Within PBEsol on HSE06 geometries, mercury replacing aluminum (Hg_Al) in sapphire (alumina) (charge 0, spin 1/2, about C1 symmetry, nucleus: O with 3 Al at 1.82 to 1.94 Å and 1 Hg at 2.08 Å, 3.0 Å from the atom with the most spin) (remark: the sign means little, as η is near 1) is found to have an electric quadrupole interaction constant eQV_zz/h of O-17 of -2.62 MHz.
The hafnium–oxygen complex (Hf_Zr–O_i) in monoclinic zirconia in P21/c (charge +1, spin 1/2, about C1 symmetry, nucleus: O with 3 Zr at 2.07 to 2.15 Å and 1 O at 2.23 Å, 2.23 Å from the atom with the most spin) was studied in r2SCAN on HSE06 geometries (remark: this charge is never the stable one), where its electric quadrupole interaction constant eQV_zz/h of O-17 equals -2.17 MHz and its Voronoi spin population of the atom equals 0.192 electrons.